Calculated properties

The band of the symmetric Ge-H stretch of GeH2 bonded to Ge and Si (one mode per cell) at the reacting site after the step Ge2H6(g) → Ge2H5* + H* (at neighbouring atoms of two dimers in one row (bare Si and bare Si)) on adsorbate-free Si(001)-(2x1) (computational cell 2.4 nm² in area) was studied in GGA-PBEsol (remark: not checked against measurements; the product may have lower forms; rough, from few k-points), where its total in-plane IR intensity per cell (both components added) equals 44 km/mol.
Within rev-vdW-DF2, the band of the symmetric N-H stretch of hydrogen-bonded NH2 bonded to Si (one mode per cell) at the reacting site after the step N-H* + Hf(MeCp)2Me(OMe) → N-Hf(MeCp)2(OMe)* + CH4 on β-Si$_{3}$N$_{4}$(0001) with surface densities of 6.0 nm⁻² for NH$_{2}$ and 6.0 nm⁻² for NH (computational cell 1.5 nm² in area) (remark: not checked against measurements; the product may have lower forms) is found to have a surface-normal component of the infrared intensity per cell of 0.3 km/mol.
The band of the rock of CH3 bonded to N (the highest in wavenumber of 3 such; one mode per cell) at the reacting site before the step NMe2* + H* → HNMe2 (earlier: HNMe2 dissociates at a bond to H) on Ru(0001) (clean) (computational cell 1.0 nm² in area) was studied in rev-vdW-DF2 (remark: not checked against measurements), where its surface-normal component of the infrared intensity per cell equals 3.1 km/mol.
Within rev-vdW-DF2, the band of the bend of OH bonded to two Al (the highest in wavenumber of 4 such; one mode per cell) at the reacting site after the step O-H* + O-MoF5* → (O)2MoF4* + HF (earlier: MoF6 binds at O-H and loses F as HF) on hydroxylated α-Al2O3(0001), with 15.3 bridging OH per nm² (1.4 nm² cell) (remark: not checked against measurements; the product may have lower forms) is found to have a surface-normal component of the infrared intensity per cell of 0.3 km/mol.
Within r²SCAN+rVV10, the band of the N-H stretch of hydrogen-bonded NH2 bonded to Al (one mode per cell) at the reacting site after the step N-H* + HfCl4 → N-HfCl3* + HCl on AlN(10$\bar{1}$0) fully covered with Al–NH$_{2}$ and N–H groups (one adsorbate per top-layer Al or N) (computational cell 0.9 nm² in area) (remark: not checked against measurements; noisy force constants; the product may have lower forms) is found to have a surface-normal component of the infrared intensity per cell of 0.7 km/mol.
Within r²SCAN+rVV10, the band of the Hf-N stretch of NH2 bonded to Hf and N (mixed with the skeletal bend at NH bonded to Hf and N; one mode per cell) at the reacting site after the step O-HfCl3* + N2H4 → O-HfCl2(NHNH2)* + HCl (earlier: HfCl4 binds at O-H and loses Cl as HCl) on OH-terminated α-cristobalite SiO$_{2}$(101) with 4.9 single Si-OH groups per nm² (computational cell 1.6 nm² in area) (remark: not checked against measurements; the product may have lower forms; less sure, as it couples to atoms that were held) is found to have a surface-normal component of the infrared intensity per cell of 20 km/mol.
The band of the bend of GeH bonded to Ge and two Si (4 modes per cell) on Si0.5Ge0.5(100), with OH on each dimer's Si and H on its Ge, on alternate sides of the row (1.2 nm² cell) was studied in GGA-PBEsol (remark: not checked against measurements; one random arrangement of the alloy; rough, from few k-points), where its total in-plane IR intensity per cell (both components added) equals 1000 km/mol.
Within rev-vdW-DF2, the band of the rock of CH3 bonded to N (mixed with the rock of CH3 bonded to C; the lower in wavenumber of 2 such; 4 modes per cell) at the reacting site after the step Ge-H* + Hf(NEtMe)4 → Ge-Hf(NEtMe)3* + HNEtMe on Ge(100)-(2×1), with one H on each dimer atom (1.3 nm² cell) (remark: not checked against measurements; the product may have lower forms) is found to have a surface-normal component of the infrared intensity per cell of 1.1 km/mol.
The band of the bend of OH bonded to two Hf (the highest in wavenumber of 5 such; one mode per cell) at the reacting site after the step O-H* + HfI4 → O-HfI3* + HI on hydroxylated m-HfO$_{2}$($\bar{1}$11) with 2.3 terminal and 2.3 bridging OH groups per nm² (computational cell 1.3 nm² in area) was studied in GGA-PBEsol (remark: not checked against measurements; the product may have lower forms; rough, from few k-points), where its total in-plane IR intensity per cell (both components added) equals 160 km/mol.
The band of the antisymmetric Mo-O stretch of O bonded to In and Mo (2 modes per cell) at the reacting site after the step O-H* + MoO2Cl2 → O-MoO2Cl* + HCl on hydroxylated (111) facet of bixbyite-structured In$_{2}$O$_{3}$ with 3.4 bridged OH groups/nm² (computational cell 1.8 nm² in area) was studied in GGA-PBEsol (remark: not checked against measurements; noisy force constants; the product may have lower forms; rough, from few k-points), where its total in-plane IR intensity per cell (both components added) equals 900 km/mol.
The band of the symmetric N-H stretch of weakly hydrogen-bonded NH2 bonded to Ga (6 modes per cell) on GaN(0001) with three NH$_{2}$ and one NH$_{3}$ per four surface Ga atoms (one adsorbate on each) (computational cell 1.0 nm² in area) was studied in GGA-PBEsol (remark: not checked against measurements; the slab has an unscreened polarization field), where its surface-normal component of the infrared intensity per cell equals 0.6 km/mol.